Computed values

r²SCAN predicts that AgAu₂Pt [F4̄3m, cubic] has a density of states N(E) averaged over approximately E_F ± 0.2 eV of 0.306 states/eV per atom and an average v_F of 9.482 10⁵ m/s.